DFT results

Hf4S5 [#139] was studied in r2SCAN+rVV10, where its calculated E_g equals 0.00 eV. MoAgSbS [#160] was studied in r2SCAN+rVV10, where its calculated E_g equals 0.36 eV.